Calculated properties

We ran revPBE on orthorhombic Hf2 N5 Zr3 (space group #71) and found that its volume per atom is 12.2 Å^3/atom.